Simulation summary

a hydrogen-like model (on r2SCAN's band mass) predicts that interstitial lithium (Li_i) in Zn2SnSiP4 (I-4) (remark: a hydrogen-like estimate) has a donor CTL below the CB minimum of 0.04 eV and a min(ET − EV, EC − ET) for the deepest defect level of 0.04 eV.
Experiment gives ZrC (Fm-3m) a formation enthalpy of -44.1 kcal/mol (298 K). DFT-r2SCAN gives rock-salt ZrC (Fm-3m) an E_f of -1.0 eV/atom.